DFT results

At the r2SCAN+rVV10 level, C20H24N2O6 (P-1, triclinic) shows a 2p orbital population per C atom (occupied states) of 2.7, a C 2p-band center vs. VBM (occupied states) of -4.77 eV, a 1s orbital population per H atom (occupied states) of 0.7, a H 1s-band center vs. VBM (occupied states) of -5.30 eV, a 2p orbital population per O atom (occupied states) of 4.7 and an O 2p-band center vs. VBM (occupied states) of -3.34 eV.
At the r2SCAN level, ordered SrMg0.5Zn1.5Sn2 (P-4m2, tetragonal) shows a 3d orbital population per Zn atom (occupied states) of 10, a Zn 3d-band center vs. EF (occupied states) of -7.85 eV, a 5s orbital population per Sn atom (occupied states) of 1.7, a Sn 5s-band center vs. EF (occupied states) of -7.57 eV, a 5p orbital population per Sn atom (occupied states) of 3.8 and a Sn 5p-band center vs. EF (occupied states) of -2.67 eV.
According to r2SCAN, CsYTe3O8 (R-3, rhombohedral) has a 5p orbital population per Cs atom (occupied states) of 6.0, a Cs 5p-band center vs. VBM (occupied states) of -6.37 eV, a 4d orbital population per Y atom (occupied states) of 1.2, an Y 4d-band center vs. VBM (occupied states) of -3.10 eV, a 5s orbital population per Te atom (occupied states) of 1.3 and a Te 5s-band center vs. VBM (occupied states) of -7.94 eV.
At the r2SCAN+rVV10 level, CdSn5Br12 (C2/m, monoclinic) shows a 4d orbital population per Cd atom (occupied states) of 10, a Cd 4d-band center vs. VBM (occupied states) of -7.99 eV, a 5s orbital population per Sn atom (occupied states) of 2.0, a Sn 5s-band center vs. VBM (occupied states) of -4.91 eV, a 5p orbital population per Sn atom (occupied states) of 1.4 and a 4p orbital population per Br atom (occupied states) of 5.4.
At the r2SCAN+U level, LaMn3Ga4O12 (Im-3, cubic) shows a 5d orbital population per La atom (occupied states) of 1.1, a La 5d-band center vs. VBM (occupied states) of -2.65 eV, a 4f orbital population per La atom (occupied states) of 0.2, a La 4f-band center vs. VBM (occupied states) of -1.60 eV, a 3d orbital population per Mn atom (occupied states) of 4.9 and a Mn 3d-band center vs. VBM (occupied states) of -2.93 eV.
According to r2SCAN, Na2SbO(OH)5 (P-1, triclinic) has a 1s orbital population per H atom (occupied states) of 0.3 and a H 1s-band center vs. VBM (occupied states) of -5.53 eV.
At the r2SCAN level, Hf2Co5AlB2 (P4/mbm, tetragonal) shows a 5d orbital population per Hf atom (occupied states) of 3.1, a Hf 5d-band center vs. EF (occupied states) of -3.38 eV, a 3d orbital population per Co atom (occupied states) of 7.9, a Co 3d-band center vs. EF (occupied states) of -2.40 eV, a 3p orbital population per Al atom (occupied states) of 2.5 and an Al 3p-band center vs. EF (occupied states) of -3.72 eV.
According to r2SCAN+U, Na2RaCoV2O8 (P-3, trigonal) has a 3d orbital population per Co atom (occupied states) of 7.1, a Co 3d-band center vs. VBM (occupied states) of -2.53 eV, a 3d orbital population per V atom (occupied states) of 3.0, a V 3d-band center vs. VBM (occupied states) of -3.67 eV, a 2p orbital population per O atom (occupied states) of 5.0 and an O 2p-band center vs. VBM (occupied states) of -2.72 eV.
At the r2SCAN+rVV10 level, C9H13ClN2O5 (P-1) shows a 2p orbital population per C atom (occupied states) of 2.8, a C 2p-band center vs. VBM (occupied states) of -4.67 eV, a 1s orbital population per H atom (occupied states) of 0.7, a H 1s-band center vs. VBM (occupied states) of -5.45 eV, a 2p orbital population per O atom (occupied states) of 4.7 and an O 2p-band center vs. VBM (occupied states) of -2.70 eV.
At the r2SCAN level, LaCu2Zn3 (P6/mmm) shows a 5d orbital population per La atom (occupied states) of 3.0, a La 5d-band center vs. EF (occupied states) of -2.09 eV, a 4f orbital population per La atom (occupied states) of 0.2, a La 4f-band center vs. EF (occupied states) of -1.93 eV, a 3d orbital population per Cu atom (occupied states) of 9.8 and a Cu 3d-band center vs. EF (occupied states) of -3.17 eV.
At the r2SCAN level, LiAc2InS5 (Cmc21, orthorhombic) shows a 3p orbital population per S atom (occupied states) of 4.7 and a S 3p-band center vs. VBM (occupied states) of -1.81 eV.
According to r2SCAN, Hf2TaRh (P4/mmm, tetragonal) has a 5d orbital population per Hf atom (occupied states) of 3.0, a Hf 5d-band center vs. EF (occupied states) of -2.21 eV, a 5d orbital population per Ta atom (occupied states) of 4.0, a Ta 5d-band center vs. EF (occupied states) of -1.62 eV, a 4d orbital population per Rh atom (occupied states) of 8.3 and a Rh 4d-band center vs. EF (occupied states) of -3.13 eV.
At the r2SCAN level, NaLiSnO3 (C2/m, monoclinic) shows a 5s orbital population per Sn atom (occupied states) of 0.7, a Sn 5s-band center vs. VBM (occupied states) of -5.44 eV, a 5p orbital population per Sn atom (occupied states) of 0.9, a Sn 5p-band center vs. VBM (occupied states) of -2.99 eV, a 2p orbital population per O atom (occupied states) of 5.1 and an O 2p-band center vs. VBM (occupied states) of -1.40 eV.
At the r2SCAN level, CeRuSi (P4/nmm) shows a 5d orbital population per Ce atom (occupied states) of 2.3, a Ce 5d-band center vs. EF (occupied states) of -2.09 eV, a 4f orbital population per Ce atom (occupied states) of 1.1, a Ce 4f-band center vs. EF (occupied states) of -0.48 eV, a 4d orbital population per Ru atom (occupied states) of 7.4 and a Ru 4d-band center vs. EF (occupied states) of -2.65 eV.
According to r2SCAN, LaMg8Ir4 (I4/mmm, tetragonal) has a 5d orbital population per La atom (occupied states) of 2.7, a La 5d-band center vs. EF (occupied states) of -2.22 eV, a 4f orbital population per La atom (occupied states) of 0.2, a La 4f-band center vs. EF (occupied states) of -1.72 eV, a 5d orbital population per Ir atom (occupied states) of 8.6 and an Ir 5d-band center vs. EF (occupied states) of -2.22 eV.
At the r2SCAN level, Y2Ni3GaGe4 (P-4m2) shows a 4d orbital population per Y atom (occupied states) of 2.2, an Y 4d-band center vs. EF (occupied states) of -3.00 eV, a 3d orbital population per Ni atom (occupied states) of 8.9, a Ni 3d-band center vs. EF (occupied states) of -2.25 eV, a 4s orbital population per Ga atom (occupied states) of 1.0 and a Ga 4s-band center vs. EF (occupied states) of -8.07 eV.
According to r2SCAN+rVV10, CsCdPuS3 (Cmcm, orthorhombic) has a 5p orbital population per Cs atom (occupied states) of 6.0, a Cs 5p-band center vs. VBM (occupied states) of -8.97 eV, a 4d orbital population per Cd atom (occupied states) of 10, a Cd 4d-band center vs. VBM (occupied states) of -9.21 eV, a 6d orbital population per Pu atom (occupied states) of 2.1 and a 5f orbital population per Pu atom (occupied states) of 5.3.
At the r2SCAN level, G-phase Ti6Co16Si7 shows a 3d orbital population per Ti atom (occupied states) of 2.9, a Ti 3d-band center vs. EF (occupied states) of -1.85 eV, a 3d orbital population per Co atom (occupied states) of 7.9, a Co 3d-band center vs. EF (occupied states) of -2.19 eV, a 3p orbital population per Si atom (occupied states) of 3.2 and a Si 3p-band center vs. EF (occupied states) of -4.38 eV.
According to r2SCAN+rVV10, C5H5CuN3O5 (Pnma) has a 3d orbital population per Cu atom (occupied states) of 9.3, a Cu 3d-band center vs. VBM (occupied states) of -2.17 eV, a 2p orbital population per C atom (occupied states) of 2.3, a C 2p-band center vs. VBM (occupied states) of -5.86 eV, a 2p orbital population per O atom (occupied states) of 4.6 and an O 2p-band center vs. VBM (occupied states) of -3.69 eV.
According to r2SCAN, NaTlCrO4 (P21/m, monoclinic) has a 2p orbital population per O atom (occupied states) of 4.7 and an O 2p-band center vs. VBM (occupied states) of -1.99 eV.
At the r2SCAN level, CaRhPt2B (P4/mmm, tetragonal) shows a 4d orbital population per Rh atom (occupied states) of 8.5, a Rh 4d-band center vs. EF (occupied states) of -2.44 eV, a 5d orbital population per Pt atom (occupied states) of 9.1, a Pt 5d-band center vs. EF (occupied states) of -3.72 eV, a 2p orbital population per B atom (occupied states) of 2.6 and a B 2p-band center vs. EF (occupied states) of -5.28 eV.
At the r2SCAN+rVV10 level, C10H8O8Zn (C2/c, monoclinic) shows a 3d orbital population per Zn atom (occupied states) of 9.9, a Zn 3d-band center vs. VBM (occupied states) of -5.46 eV, a 1s orbital population per H atom (occupied states) of 0.5, a H 1s-band center vs. VBM (occupied states) of -7.55 eV, a 2p orbital population per C atom (occupied states) of 2.4 and a C 2p-band center vs. VBM (occupied states) of -5.53 eV.
According to r2SCAN+rVV10, (NH4)2Nd2(CO3)(C2O4)3·2H2O (P-1, triclinic) has a 2p orbital population per C atom (occupied states) of 1.8, a C 2p-band center vs. VBM (occupied states) of -6.25 eV, a 2p orbital population per O atom (occupied states) of 4.7 and an O 2p-band center vs. VBM (occupied states) of -3.27 eV.
At the r2SCAN level, CsSb2F11 (P21/c, monoclinic) shows a 5p orbital population per Cs atom (occupied states) of 6.0, a Cs 5p-band center vs. VBM (occupied states) of -2.92 eV, a 5s orbital population per Sb atom (occupied states) of 0.6, a Sb 5s-band center vs. VBM (occupied states) of -6.62 eV, a 5p orbital population per Sb atom (occupied states) of 0.8 and a Sb 5p-band center vs. VBM (occupied states) of -3.30 eV.
According to r2SCAN+rVV10, C18H12N4O4 (P-1, triclinic) has a 2p orbital population per N atom (occupied states) of 3.5 and a N 2p-band center vs. VBM (occupied states) of -5.55 eV.
According to r2SCAN+rVV10, Ba2LaS3 (P-3m1, trigonal) has a 5p orbital population per Ba atom (occupied states) of 6.0, a Ba 5p-band center vs. EF (occupied states) of -14.10 eV, a 5d orbital population per La atom (occupied states) of 2.0, a 4f orbital population per La atom (occupied states) of 0.2, a La 4f-band center vs. EF (occupied states) of -3.31 eV and a 3p orbital population per S atom (occupied states) of 5.1.
According to r2SCAN, GdTa3O9 (P-1, triclinic) has a 5d orbital population per Gd atom (occupied states) of 1.1, a Gd 5d-band center vs. VBM (occupied states) of -2.77 eV, a 4f orbital population per Gd atom (occupied states) of 7.1, a Gd 4f-band center vs. VBM (occupied states) of -2.58 eV, a 5d orbital population per Ta atom (occupied states) of 2.3 and a Ta 5d-band center vs. VBM (occupied states) of -3.77 eV.
According to r2SCAN+rVV10, C11H9N5OS (P-1, triclinic) has a 2p orbital population per N atom (occupied states) of 3.2, a N 2p-band center vs. VBM (occupied states) of -5.34 eV, a 3p orbital population per S atom (occupied states) of 4.3 and a S 3p-band center vs. VBM (occupied states) of -1.33 eV.
At the r2SCAN level, La2Au4GaAl3 (P-4m2) shows a 5d orbital population per La atom (occupied states) of 2.2, a La 5d-band center vs. EF (occupied states) of -2.31 eV, a 4f orbital population per La atom (occupied states) of 0.1, a La 4f-band center vs. EF (occupied states) of -1.97 eV, a 5d orbital population per Au atom (occupied states) of 9.5 and an Au 5d-band center vs. EF (occupied states) of -5.33 eV.
At the r2SCAN level, Lu3Pd4 (R-3, rhombohedral) shows a 5d orbital population per Lu atom (occupied states) of 2.0, a Lu 5d-band center vs. EF (occupied states) of -2.85 eV, a 4f orbital population per Lu atom (occupied states) of 14, a Lu 4f-band center vs. EF (occupied states) of -5.06 eV, a 4d orbital population per Pd atom (occupied states) of 9.3 and a Pd 4d-band center vs. EF (occupied states) of -3.46 eV.
At the r2SCAN+rVV10 level, UTe2Br6 (P-1, triclinic) shows a 4p orbital population per Br atom (occupied states) of 5.2 and a Br 4p-band center vs. VBM (occupied states) of -1.74 eV.
At the r2SCAN level, La2NiPd3Sn4 (P-4m2, tetragonal) shows a 5d orbital population per La atom (occupied states) of 2.1, a La 5d-band center vs. EF (occupied states) of -2.19 eV, a 4f orbital population per La atom (occupied states) of 0.2, a La 4f-band center vs. EF (occupied states) of -1.66 eV, a 3d orbital population per Ni atom (occupied states) of 8.9 and a Ni 3d-band center vs. EF (occupied states) of -1.48 eV.